Crystal  Symmetry  System  Method  Remark  Result
2H-SiC  P63mc  neutral Si vacancy, 36-atom cell, Si-rich  PET-OMat-S (machine-learned potential)  -  E_form 7.6 eV
tetragonal sodium tantalate  -  -  MACE-MPA-0+D3(BJ) (machine-learned potential)  -  bulk modulus B 145 GPa
ordered Sn0.0625Ge0.0625Si0.875  Cm  -  PBEsol  -  calculated electronic band gap 0.2 eV
Al2Ba3Si2(0 1 0) surface  Immm  d_slab = 7.5 Å  PBE  -  work function φ 1.9 eV
Bi2GeSb2SnTe8  -  2D form  SCAN  doubtful: it includes the strain energy of another functional's geometry  alloy formation energy referenced to the corresponding GeBiSbTe4 and SnBiSbTe4 sheets 2.435 meV/atom
Ge4N4OS  Cm  Va_N^{0} defect (site 2 of 2), supercell of 30 atoms  LDA  -  average outward displacement of the defect's nearest neighbors -0.110 Å; max. displacement of host atoms 0.314 Å
Sn2STe  Cm  (010) surface, 6.4 Å film  PET-OMat-S (machine-learned potential)  -  surface energy γ 0.3 J m⁻²
δ-MoN  P63mc  O substituting for N (site 2 of 2), 1 in 16  PBE  -  DOS within ~0.4 eV of EF 0.379 states/eV per atom
lead sulfide  -  2D form  HSE06@PBE  -  calculated electronic band gap 2.3 eV
GaInO3(0001) surface  R-3  d_slab = 4.7 Å  HSE06@PBE  -  ionisation energy 6.6 eV
AlMg2NbO6  R3  Va_O^{0} defect (site 2 of 2), 40-atom supercell, elemental reference states  LDA  -  E_form 7.2 eV
ferrous chloride  R-3m  2D form, 2-layer-thick film  PBEsol  -  net magnetization 1.3 μB/atom
Cs6O2ICl  P-6m2  (11-20) surface, 12.2 Å film  SCAN  -  ionisation energy 2.1 eV
Si5Sn  P2/m  -  MACE-MPA-0 (machine-learned potential)  -  polycrystalline transverse sound velocity 3.450 km s⁻¹; θD from elastic constants 404.9 K
Hf3S6Se5Sn3Te  P31m  -  PBE  doubtful: it includes the strain energy of another functional's geometry  ΔHf -0.8 eV per atom
W2S3Se  Cm  sheet, 1 layer  vdW-DF-cx  doubtful  ionisation energy 5.8 eV
defect chalcopyrite cadmium indium telluride  I-4  -  PBE  doubtful  mean high-frequency relative permittivity 9.772; orientationally averaged refractive index in the long-wavelength limit 3.126
HfTiGe2Si2  F222  (110) surface, 8.6 Å film  PBEsol  -  average nearest-neighbour interatomic distance 2.566 Å; height difference between the highest and lowest nuclei in the film 7.578 Å; minimum atomic pair distance r_min 2.525 Å
AlMg  Pmma  -  MEAM (force field)  -  volume 20 A^3/atom
Cd2O6SnTi  R3  -  PBEsol  -  bulk modulus B 153 GPa
O6Sr2TiZr(1 0 0) surface  I4/m  d_slab = 8.4 Å  B3LYP  -  EA 2.3 eV
N4TaTi3  P-3m1  Ta_Ti^{0} defect (site 1 of 2), supercell of 32 atoms  PBE  -  DOS within ~0.4 eV of EF 0.588 states/eV per atom
Hg4SSeTe2  Pm  -  Stillinger-Weber (force field)  -  bulk modulus B 50 GPa
hP12-tungsten diboride  P63/mmc  C_B defect (site 1 of 3), 1-in-32 replacement  PBEsol  -  substitution energy 1.8 eV